First-principles data

Crystal  Space group  System  Theory  Remark  Result
a free-standing (-111) film of 6 cation layers cut from monoclinic (P21/c) ZrO2  -  bare, doped with 1 La for Zr and 1 interstitial H per 44 Å² cell, dopants in the second cation layer  r²SCAN+rVV10  not checked against measurements  mean change on doping in the bond vectors of cation layer 1 (counted from the face near the dopants) 0.11 Å; mean change on doping in the bond vectors of cation layer 2 (counted from the face near the dopants) 0.25 Å; mean change on doping in the bond vectors of cation layer 3 (counted from the face near the dopants) 0.13 Å; mean change on doping in the bond vectors of cation layer 4 (counted from the face near the dopants) 0.03 Å; mean change on doping in the bond vectors of cation layer 5 (counted from the face near the dopants) 0.01 Å; mean change on doping in the bond vectors of cation layer 6 (counted from the face near the dopants) 0.01 Å
amorphous InGaZnO4 surface with 6.9 OH groups per nm²  -  band of the Si-O stretch of O bonded to Ga and Si (one mode per cell) at the reacting site after the step O-SiH2(NEt2)* + H2O → O-SiH2(OH)* + HNEt2 (earlier: SiH2(NEt2)2 binds at O-H and loses NEt2 as HNEt2), 1.2 nm² supercell  PBEsol  such values missed their lab check in r2SCAN+rVV10; one small patch, and a learned potential made the glass; the product may have lower forms  harmonic wavenumber 977 cm-1
WC  P-6m2  Au migration by the vacancy mechanism, on W's site, paired with a vacancy of W  optB86b-vdW on r²SCAN geometries  not checked against measurements  solute-vacancy binding energy (positive if they attract) 1.19 eV
Si(001) 2x1 (rest of the surface covered with H)  -  reaction F* + H* → HF(g) (recombinative desorption) at facing atoms of two dimer rows (Si-F and Si-H), 2.36 nm² surface cell  r²SCAN+rVV10  -  change in the cell's outward dipole (at the transition state, from the surface before the step) 0.03 e Å; Hirshfeld charge of the reacting F atom (at the transition state) -0.16 e; Hirshfeld charge of the reacting H atom (at the transition state) 0.09 e; change in the cell's outward dipole (after the step, with any gaseous product gone, from the surface before the step) 0.11 e Å
Si-terminated PtSi(011) (axes b < a < c) precovered with 3.8 CH3 per nm² with adsorbed atomic H  -  1.58 nm² surface supercell  optB88-vdW//rev-vdW-DF2  the same calculation in rev-vdW-DF2 missed its lab check on clean surfaces  formation energy (against H2(g)) -0.62 eV; change in adsorption energy from the clean surface (positive if weaker) 0.01 eV
otherwise H-terminated C(110) diamond surface  -  reaction BH2* → BH* + H* (decomposition of an adsorbed fragment; the group's H moves to a surface C atom that is bonded to its site) at two bonded surface atoms (C-BH2 and bare C), 1.07 nm² surface cell  rev-vdW-DF2//r²SCAN+rVV10  not checked against measurements; other bonds change too; the surface rearranged as it relaxed  reaction energy 0.20 eV
alpha-aluminum oxide  R-3c  La_Al-Zr_Al complex, charge +2, spin 1/2, about C1 symmetry, nucleus: O with 4 Al at 1.85 to 1.97 Å, 2.58 Å from the atom with the most spin  HSE06  -  net p spin on the atom (in its PAW sphere) 0.023 electrons
a-GaZnO (Ga:Zn = 2:1)  -  O atom (neighbours Ga at 1.84 Å (which has 4 O), Ga at 1.86 Å (4 O), Zn at 1.96 Å (4 O)), defect-free, melt-quenched sample 5  LAK ΔSCF on r²SCAN geometries  not checked against measurements; a learned potential made the glass  core-level O 1s binding-energy shift (relative to its element's mean in the defect-free film) 0.18 eV
intermetallic Al3Ir  P6_3/mmc  suspended (0001)-oriented film, 3.1 nm in thickness,, 24 atomic planes, both surfaces truncated at the Al plane 1.32 Å above the next Al/Ir plane  PBEsol on rescaled r²SCAN geometries  this method missed its lab check on elements' work functions  work function 3.77 eV
a free-standing (0001) film of 6 cation layers cut from hexagonal (P-3m1) La2O3  -  indexed on a 3.9 × 3.9 × 6.1 Å cell, 2×2 cell, bare, doped with 1 Lu for La per 53 Å² cell, dopants in the second cation layer  LDA on r²SCAN+rVV10 geometries  not checked against measurements  solution energy (taking up bixbyite Lu2O3 and giving off hexagonal La2O3) 0.418 eV per Lu; change on doping in the vacuum-level step (face near the dopants minus far face) 0.06 eV
an O vacancy near the interface of amorphous ZrO2 on amorphous SiO2  -  0.6 Å into the amorphous ZrO2 from interface 2, at a site bonded to 1 Si + 2 Zr, Fermi level at the VBM of amorphous ZrO2, against O2 molecules  HSE06  one site in one model; includes a wider rearrangement of the stack; not converged with the cell's size; not checked against measurements  formation energy (charge -1) 10.85 eV
indium(III) arsenide  -  La_In defect, charge state q = 0  HSE06 (partly with r²SCAN force constants) + T-matrix and Boltzmann transport  the same calculation in r2SCAN missed its lab check; from a small supercell, whose images affect the defect strongly  lattice thermal conductivity at 300 K (1e17 defects/cm³) 27.0 W/(m K); lattice thermal conductivity at 300 K (1e18 defects/cm³) 25.4 W/(m K); lattice thermal conductivity at 300 K (1e19 defects/cm³) 19.5 W/(m K); lattice thermal conductivity at 300 K (1e20 defects/cm³) 11.3 W/(m K); lattice thermal conductivity at 300 K (1e21 defects/cm³) 5.40 W/(m K)